Calculated properties

| compound | system | method | remark | mean Br-Ti ICOHP for added Br bonded to 1 Ti [eV] | mean BO(Br–Ti) by ICOBI, added Br bonded to 1 Ti |
|---|---|---|---|---|---|
| initially bare rutile TiO2(110) surface at HBr coverage of 2.6 nm⁻² | 1.15 nm² cell | r²SCAN+rVV10 | from a provisional projection; sensitive to the slab's thickness | -3.75 | 0.86 |